First-principles data

[Stillinger-Weber (force field)] monoclinic CdHg2ZnTe3S [#8]: shear modulus (Hill average) = 19.21 GPa, Young's modulus (Hill average) = 51.06 GPa, highest zone-centre vibration of the computed cell = 331.1 cm⁻¹, energy of mixing from CdHg2ZnTe4 and CdHg2ZnS4 in the Cm structure = 19.52 meV/atom, Poisson's ratio (Hill average) = 0.329, longitudinal speed of sound in a polycrystal = 3.313 km/s